Calculated properties

| Compound | Symmetry | Method | Remark | K/G | Speed of longitudinal sound waves [km/s] | Transverse sound velocity [km/s] | Average speed of sound [km/s] | Debye temperature [K] | Minimum lattice contribution to the thermal conductivity [W/(m K)] |
|---|---|---|---|---|---|---|---|---|---|
| LaZnF5 | C2/c | DFT-r2SCAN | - | 3.31 | 5.13 | 2.38 | 2.68 | 315 | 0.86 |
| MnSb2F8 | C2/m | r²SCAN+U+rVV10 | - | 2.79 | 3.54 | 1.74 | 1.96 | 239 | 0.65 |
| C16H17NO | P21 | r²SCAN+rVV10 | - | 1.96 | 4.06 | 2.24 | 2.50 | 363 | 1.1 |
| Zr2VPtN | P4/mmm | DFT-r2SCAN | metallic, and in good metals electrons carry most of the heat | 1.86 | 5.92 | 3.31 | 3.69 | 439 | 1.1 |
| Li2AuBi | F-43m | DFT-r2SCAN | metallic, and in good metals electrons carry most of the heat | 3.75 | 2.82 | 1.25 | 1.41 | 157 | 0.41 |
| Cu2ZnGeSe2S2 | Pmn21 | DFT-r2SCAN | - | 2.20 | 4.85 | 2.58 | 2.88 | 316 | 0.75 |
| Sc6SeO12 | R-3 | DFT-r2SCAN | - | 2.12 | 8.33 | 4.48 | 5.00 | 671 | 2.0 |
| ScFeBC | P4/nmm | DFT-r2SCAN | metallic, and in good metals electrons carry most of the heat | 1.58 | 8.04 | 4.71 | 5.22 | 701 | 2.0 |
| C13H11BrO2 | P21 | r²SCAN+rVV10 | - | 2.18 | 3.49 | 1.86 | 2.08 | 291 | 0.89 |
| Zr5Sn3Se | P63/mcm | DFT-r2SCAN | metallic, and in good metals electrons carry most of the heat | 1.59 | 5.31 | 3.11 | 3.44 | 368 | 0.83 |
| LaPd5As | P4/mmm | DFT-r2SCAN | metallic, and in good metals electrons carry most of the heat | 3.96 | 4.17 | 1.81 | 2.05 | 233 | 0.64 |
| Cr2Pd9In | P4/mmm | DFT-r2SCAN | metallic, and in good metals electrons carry most of the heat | 3.06 | 4.70 | 2.24 | 2.52 | 304 | 0.84 |
| YMg3Rh | P21/m | DFT-r2SCAN | metallic, and in good metals electrons carry most of the heat | 2.68 | 4.56 | 2.28 | 2.55 | 272 | 0.65 |
| Cs2PtH4 | P42/mnm | DFT-r2SCAN | - | 2.69 | 2.11 | 1.05 | 1.18 | 122 | 0.28 |
| Ba2CuPoO6 | Fm-3m | DFT-r2SCAN | metallic, and in good metals electrons carry most of the heat | 2.12 | 5.27 | 2.83 | 3.16 | 390 | 1.0 |
| HfCu5Al7 | Imm2 | DFT-r2SCAN | metallic, and in good metals electrons carry most of the heat | 1.61 | 6.23 | 3.63 | 4.03 | 497 | 1.3 |
| Sc2Co3Rh | P63/mmc | DFT-r2SCAN | metallic, and in good metals electrons carry most of the heat | 2.80 | 5.52 | 2.71 | 3.05 | 373 | 1.0 |
| Ca5CdO6 | C2/m | DFT-r2SCAN | - | 1.62 | 7.29 | 4.25 | 4.71 | 587 | 1.5 |
| Ca2Rh3Bi | R-3m | DFT-r2SCAN | metallic, and in good metals electrons carry most of the heat | 2.52 | 4.49 | 2.29 | 2.56 | 282 | 0.69 |
| Ca2FeSi2 | C2/m | DFT-r2SCAN | metallic, and in good metals electrons carry most of the heat | 1.32 | 6.28 | 3.86 | 4.26 | 462 | 1.0 |
| Ca4PtAgAu2 | R-3m | DFT-r2SCAN | metallic, and in good metals electrons carry most of the heat | 2.48 | 3.31 | 1.69 | 1.90 | 198 | 0.46 |
| BaCa2Zn2Ga2 | R-3m | DFT-r2SCAN | metallic, and in good metals electrons carry most of the heat | 1.53 | 3.84 | 2.27 | 2.51 | 250 | 0.52 |
| BaSrCu2S2F2 | P4mm | DFT-r2SCAN | - | 2.10 | 4.66 | 2.51 | 2.80 | 319 | 0.79 |
| C2H8N4O4Se | P-1 | r²SCAN+rVV10 | - | 2.25 | 3.94 | 2.08 | 2.32 | 329 | 1.0 |